Simulation summary

Crystal & Case & Theory & Remark & 0/-1 CTL relative to the In$_{0.5}$Ga$_{0.5}$As VBM [eV] & 0/-2 CTL relative to the In$_{0.5}$Ga$_{0.5}$As VBM [eV] & -1/-2 CTL relative to the In$_{0.5}$Ga$_{0.5}$As VBM [eV] \\
\hline
As dangling bond (backed by one As, one Ga and one In) with S in place of the As near the interface of Al$_{2}$O$_{3}$ on As-terminated In$_{0.5}$Ga$_{0.5}$As(001) & bottom As-terminated (001) In$_{0.5}$Ga$_{0.5}$As/Al$_{2}$O$_{3}$ interface #2, site 1.3 Å into In$_{0.5}$Ga$_{0.5}$As & DFT-HSE06 & one site in one model; one charge is only metastable; this method missed its lab check & 0.85 & 0.74 & 0.62 \\